Crystal	Space group	System	Theory	Remark	Result
NiAs-type PtSn	P63/mmc	-	RPBE	-	electronic density of states near the Fermi level (within about 0.2 eV) 0.375 states/eV per atom; mean Fermi velocity ⟨v_F⟩ 9.516 10⁵ m/s
SiC3	No. 25	-	LDA	-	electronic density of states near the Fermi level (within about 0.2 eV) 0.052 states/eV per atom
C15 TaV2	No. 227	-1.5% biaxial strain in the (001) plane	vdW-DF2	-	electronic density of states near the Fermi level (within about 0.2 eV) 1.180 states/eV per atom
ordered Sn0.5Si0.125Ge0.375	No. 6	-	SCAN	-	electronic density of states near the Fermi level (within about 0.2 eV) 0.095 states/eV per atom
AgIn	No. 6	-1.6% biaxial strain in the (001) plane	PBEsol	doubtful: the cells may differ in a second way, such as a distortion that only some of them made, so their differences needn't come from the stated change	electronic density of states near the Fermi level (within about 0.2 eV) 0.296 states/eV per atom; E_strained − E_unstrained -0.204 meV atom⁻¹; average in-plane stress (tensile positive) -0.212 GPa
CoNi3Ge4	No. 6	-	PBE	-	electronic density of states near the Fermi level (within about 0.2 eV) 0.365 states/eV per atom
EuGe2-type CaSi2	P-3m1	-0.75% biaxial strain in the (11-20) plane	PBEsol	-	electronic density of states near the Fermi level (within about 0.2 eV) 0.203 states/eV per atom; mean Fermi velocity ⟨v_F⟩ 6.488 10⁵ m/s; E_strained − E_unstrained 1.020 meV atom⁻¹; average in-plane stress (tensile positive) -0.933 GPa
TaWN2	No. 156	+1.6% biaxial strain in the (0001) plane, other dimensions held	PBEsol	-	electronic density of states near the Fermi level (within about 0.2 eV) 0.637 states/eV per atom; E_strained − E_unstrained 10.16 meV atom⁻¹; average in-plane stress (tensile positive) 7.883 GPa
AuBiS2	No. 156	on the lattice of AuBiSe2	PBEsol+D3(BJ)	-	electronic density of states near the Fermi level (within about 0.2 eV) 0.238 states/eV per atom; mean Fermi velocity ⟨v_F⟩ 3.868 10⁵ m/s
Mn2NiS2Se	No. 156	+2% biaxial strain in the (11-20) plane	PBEsol	-	electronic density of states near the Fermi level (within about 0.2 eV) 0.512 states/eV per atom; spin polarisation in the vicinity of the Fermi level 25.92 %; max. atomic spin moment m_s 3.758 Bohr magnetons; E_strained − E_unstrained 4.896 meV atom⁻¹; average in-plane stress (tensile positive) 2.170 GPa
Hg3NF3	No. 221	-	WC	-	electronic density of states near the Fermi level (within about 0.2 eV) 0.112 states/eV per atom
WTiSSe3	No. 156	-	r2SCAN	-	electronic density of states near the Fermi level (within about 0.2 eV) 0.327 states/eV per atom
TiWCo6	No. 123	+2.25% biaxial strain in the (001) plane	BLYP	-	electronic density of states near the Fermi level (within about 0.2 eV) 0.972 states/eV per atom
AgAl	No. 187	-	PBE	-	electronic density of states near the Fermi level (within about 0.2 eV) 0.259 states/eV per atom; mean Fermi velocity ⟨v_F⟩ 9.627 10⁵ m/s
rhombohedral antimony	No. 166	-	WC	doubtful	electronic density of states near the Fermi level (within about 0.2 eV) 0.070 states/eV per atom
WVC2	No. 25	-	r2SCAN	-	electronic density of states near the Fermi level (within about 0.2 eV) 0.700 states/eV per atom; mean Fermi velocity ⟨v_F⟩ 3.096 10⁵ m/s
beta-molybdenum digermanide	No. 139	-0.5% biaxial strain in the (001) plane	PBE	-	electronic density of states near the Fermi level (within about 0.2 eV) 0.260 states/eV per atom; mean Fermi velocity ⟨v_F⟩ 3.923 10⁵ m/s; E_strained − E_unstrained 0.984 meV atom⁻¹; average in-plane stress (tensile positive) -1.893 GPa
W2Ag	P-3m1	-	LDA	-	electronic density of states near the Fermi level (within about 0.2 eV) 0.650 states/eV per atom; mean Fermi velocity ⟨v_F⟩ 4.696 10⁵ m/s
CdCu3S4	P4mm	-	r²SCAN+rVV10	-	electronic density of states near the Fermi level (within about 0.2 eV) 0.300 states/eV per atom
Zr2Ag	No. 139	-	PBE	-	electronic density of states near the Fermi level (within about 0.2 eV) 0.634 states/eV per atom; mean Fermi velocity ⟨v_F⟩ 4.150 10⁵ m/s
PbZn4Se5	No. 139	-	vdW-DF	-	electronic density of states near the Fermi level (within about 0.2 eV) 0.146 states/eV per atom
MAX-phase Ti2AlN	-	-	r2SCAN	-	electronic density of states near the Fermi level (within about 0.2 eV) 0.448 states/eV per atom
Ta2WCN2	P-6m2	-	PBE	-	electronic density of states near the Fermi level (within about 0.2 eV) 0.270 states/eV per atom
ScTaNb2Mn2	Imm2	-	RPBE	-	electronic density of states near the Fermi level (within about 0.2 eV) 0.715 states/eV per atom